Calculated properties

RPBE//rev-vdW-DF2 gives NiCl adsorbed on Si-terminated NiSi2(111) precovered with 8.7 Cl per nm² (1.15 nm² cell) (remark: the same calculation in rev-vdW-DF2 missed its lab check on clean surfaces; the surface itself rearranges; the layer rearranges into a higher form than its reference, and a lower one may exist) a reaction energy of formation from solid nickel, gaseous HCl and gaseous H₂ of 0.97 eV and a change in adsorption energy relative to the clean surface (positive = weaker binding) of 2.12 eV.

optB88-vdW//rev-vdW-DF2 gives C_ad on Ir(100) (remark: the same calculation in rev-vdW-DF2 missed its lab check) a ΔEf [CH₄(g)/H₂(g) reference] of 1.00 eV.